With optB88-vdW, we obtain for Nb3CN2 (I4/mmm) (remark: doubtful: it includes the strain energy of another functional's geometry) an energy of formation of -1.04 eV/atom.